First-principles data

Crystal  Symmetry  System  Theory  Remark  Result
molybdenum disilicide  I4/mmm, tetragonal  Cu impurity, rich limits set by the pure elements or spontaneous vacancies, ignoring other compounds  r2SCAN  this method missed its lab check; may not be converged with the cell's size; this route is in doubt  equilibrium activation energy for diffusion by the Mo vacancy mechanism, relative to its most stable site (Mo-rich limit) 12.77 eV; Mo-rich equilibrium activation enthalpy of diffusion via V_Si, with its most stable site as the zero of energy 2.75 eV; Si-rich equilibrium activation enthalpy of diffusion via V_Mo, with its most stable site as the zero of energy 9.24 eV; equilibrium activation energy for diffusion by the Si vacancy mechanism, relative to its most stable site (Si-rich limit) 3.45 eV
molybdenum mononitride  Pnma, orthorhombic  Co impurity, rich limits set by the pure elements or spontaneous vacancies, ignoring other compounds  r2SCAN  this method missed its lab check; the perfect host can distort, which makes this less sure; this route is in doubt  equilibrium activation energy for diffusion by the Mo vacancy mechanism, relative to its most stable site (Mo-rich limit) 3.29 eV; N-rich equilibrium activation enthalpy of diffusion via V_Mo, with its most stable site as the zero of energy 2.27 eV